Calculated properties

RPBE run on Cr diffusion in the Cu bulk (remark: the same calculation in r2SCAN missed its lab check) finished: relative energy of substitutional Cr, referenced to the most stable Cr state there = 0.00 eV, energy of the Cr_Cu–v_Cu pair above the most favourable Cr configuration there = 1.02 eV